DFT results

LaScPd5PtSi in Cm / SevenNet-l3i5 (machine-learned potential) (remark: doubtful: the cell and its end members may not have kept one structure) / mixing energy relative to La₂Pd₅PtSi and Sc₂Pd₅PtSi in the Cm structure: 21.17 meV per atom